First-principles data

rev-vdW-DF2//r2SCAN+rVV10 run on initially bare Al(100), after adsorbing 18.9 F per nm², removal of one surface atom as AlF(g), 1.27 nm² cell (remark: not checked against measurements; a rebuilt layer, which a real surface needn't reach; an upper bound) finished: removal energy at the easiest site found, with any ligands taken from the surface = 1.72 eV
RPBE//r2SCAN+rVV10 run on initially bare amorphous InGaZnO4, after replacing 6.0 O per nm² by 2 Cl each, removal of one surface atom as InCl3(g), 1.16 nm² cell (remark: not checked against measurements; a rebuilt layer, which a real surface needn't reach; an upper bound; one patch of a glass that a learned potential made) finished: removal energy at the easiest site found, with any ligands taken from the surface = -0.03 eV
rev-vdW-DF2//r2SCAN+rVV10 run on initially unpassivated, dimerized silicon (100) in the buckled p(2×2) structure, after adsorbing 6.8 fluorine atoms per nm², removal of one surface atom as SiF4(g), 1.18 nm² cell (remark: not checked against measurements; an upper bound) finished: removal energy at the easiest site found, with any ligands taken from the surface = 3.76 eV
r2SCAN+rVV10 run on Ru(0001) surface carrying 15.9 adsorbed oxygen atoms per nm², with no termination before adsorption, removal of one surface atom as Ru(g), 0.76 nm² cell (remark: not checked against measurements; an upper bound) finished: removal energy at the easiest site found, with any ligands taken from the surface = 8.68 eV
RPBE//r2SCAN+rVV10 run on rearranged form of amorphous SiO2 with F, after replacing 2.8 O per nm² by 2 F each, removal of one surface atom as SiF4(g), 1.45 nm² cell (remark: not checked against measurements; an upper bound; one patch of a glass that a learned potential made) finished: removal energy at the easiest site found, with any ligands taken from the surface = 3.05 eV
HSE06//r2SCAN+rVV10 run on Si0.5Ge0.5(100)-(2×1):H surface (one H on each dimer atom) with 13.1 O per nm² then adsorbed, removal of one surface atom as SiH(g), 1.23 nm² cell (remark: not checked against measurements; a rebuilt layer, which a real surface needn't reach; an upper bound; one random arrangement of the alloy) finished: removal energy at the easiest site found, with any ligands taken from the surface = 5.60 eV
rev-vdW-DF2//r2SCAN+rVV10 run on initially bare Mo(100), after adsorbing 10.1 Cl per nm², removal of one surface atom as MoCl4(g), 0.79 nm² cell (remark: not checked against measurements; an upper bound; r2SCAN+rVV10's magnetism here may be an artefact) finished: removal energy at the easiest site found, with any ligands taken from the surface = 6.66 eV
rev-vdW-DF2//r2SCAN+rVV10 run on initially unpassivated, dimerized germanium (100) in the buckled p(2×2) structure, after adsorbing 12.5 fluorine atoms per nm², removal of one surface atom as GeF2(g), 1.28 nm² cell (remark: not checked against measurements; a rebuilt layer, which a real surface needn't reach; an upper bound) finished: removal energy at the easiest site found, with any ligands taken from the surface = 0.90 eV
RPBE//r2SCAN+rVV10 run on Ir(100) surface carrying 3.4 adsorbed hydrogen atoms per nm², with no termination before adsorption, removal of one surface atom as Ir(g), 1.18 nm² cell (remark: not checked against measurements; an upper bound) finished: removal energy at the easiest site found, with any ligands taken from the surface = 7.54 eV
RPBE//r2SCAN+rVV10 run on initially bare Cu(110), after adsorbing 16.7 Cl per nm², removal of one surface atom as CuCl(g), 0.72 nm² cell (remark: not checked against measurements; a rebuilt layer, which a real surface needn't reach; an upper bound) finished: removal energy at the easiest site found, with any ligands taken from the surface = 1.48 eV
rev-vdW-DF2//r2SCAN+rVV10 run on HBr/m-ZrO2(-111) at a coverage of 5.3 HBr per nm², starting from the clean surface, removal of one surface atom as ZrBr4(g), 1.33 nm² cell (remark: not checked against measurements; a rebuilt layer, which a real surface needn't reach; an upper bound) finished: removal energy at the easiest site found, with any ligands taken from the surface = 6.17 eV
rev-vdW-DF2//r2SCAN+rVV10 run on amorphous HfO2 with 5.0 HF nm⁻² adsorbed on the clean surface, removal of one surface atom as H2O(g), 1.20 nm² cell (remark: not checked against measurements; a rebuilt layer, which a real surface needn't reach; an upper bound; one patch of a glass that a learned potential made) finished: removal energy at the easiest site found, with any ligands taken from the surface = 1.46 eV
RPBE//r2SCAN+rVV10 run on bare TiN(100) following bromine adsorption, 16.8 × 10¹⁴ cm⁻² Br added, removal of one surface atom as Ti(g), 0.71 nm² cell (remark: not checked against measurements; a rebuilt layer, which a real surface needn't reach; an upper bound; the slab may be too thin) finished: removal energy at the easiest site found, with any ligands taken from the surface = 10.02 eV
RPBE//r2SCAN+rVV10 run on 4H-SiC(0001), with one H on each top Si atom, after adsorbing 2.0 H per nm², removal of one surface atom as CH4(g), 0.98 nm² cell (remark: not checked against measurements; a rebuilt layer, which a real surface needn't reach; an upper bound; on the hexagonally stacked one of this polytype's two terraces) finished: removal energy at the easiest site found, with any ligands taken from the surface = 2.08 eV
r2SCAN+rVV10 run on Ni(100) surface carrying 25.0 adsorbed hydrogen atoms per nm², with no termination before adsorption, removal of one surface atom as Ni(g), 0.96 nm² cell (remark: not checked against measurements; a rebuilt layer, which a real surface needn't reach; an upper bound; its electronic state is in doubt) finished: removal energy at the easiest site found, with any ligands taken from the surface = 5.32 eV
HSE06//r2SCAN+rVV10 run on hydroxylated α-Al2O3(0001), with 15.3 bridging OH per nm², after replacing 15.3 OH per nm² by F, removal of one surface atom as AlF3(g), 1.37 nm² cell (remark: not checked against measurements; an upper bound) finished: removal energy at the easiest site found, with any ligands taken from the surface = 3.67 eV
r2SCAN+rVV10 run on Pd(110) surface carrying 1.2 adsorbed chlorine atoms per nm², with no termination before adsorption, removal of one surface atom as Pd(g), 0.86 nm² cell (remark: not checked against measurements; an upper bound; its electronic state is in doubt; r2SCAN+rVV10's magnetism here may be an artefact) finished: removal energy at the easiest site found, with any ligands taken from the surface = 4.72 eV
RPBE//r2SCAN+rVV10 run on HCl/hydroxylated In2O3(111) (bixbyite, 1.1 HCl per nm² adsorbed on a surface with 3.4 bridging OH per nm²), removal of one surface atom as H2O(g), 1.78 nm² cell (remark: not checked against measurements; a rebuilt layer, which a real surface needn't reach; an upper bound) finished: removal energy at the easiest site found, with any ligands taken from the surface = 0.59 eV
r2SCAN+rVV10 run on TiO2(110) (rutile, initially clean) + 7.8 HCl(ads) per nm², removal of one surface atom as TiCl4(g), 1.15 nm² cell (remark: not checked against measurements; a rebuilt layer, which a real surface needn't reach; an upper bound; sensitive to the slab's thickness) finished: removal energy at the easiest site found, with any ligands taken from the surface = 1.53 eV
r2SCAN+rVV10 run on bare RuAl(110) following iodine adsorption, 8.0 × 10¹⁴ cm⁻² I added, removal of one surface atom as RuI4(g), 1.00 nm² cell (remark: not checked against measurements; an upper bound; r2SCAN+rVV10's magnetism here may be an artefact) finished: removal energy at the easiest site found, with any ligands taken from the surface = 6.40 eV
RPBE//r2SCAN+rVV10 run on AlN(0001) having three Al–NH2 and one Al–NH3 per four top-layer Al atoms, with 9.0 Al–NH2 per nm² then converted to Al–F, removal of one surface atom as AlF3(g), 1.00 nm² cell (remark: not checked against measurements; an upper bound; the polar slab has an unscreened field) finished: removal energy at the easiest site found, with any ligands taken from the surface = 6.15 eV
r2SCAN+rVV10 run on rearranged, otherwise bare β-Ga2O3(010) slab with H adatoms at an areal density of 20.4 nm⁻², removal of one surface atom as H2O(g), 1.37 nm² cell (remark: not checked against measurements; a rebuilt layer, which a real surface needn't reach; an upper bound) finished: removal energy at the easiest site found, with any ligands taken from the surface = 0.64 eV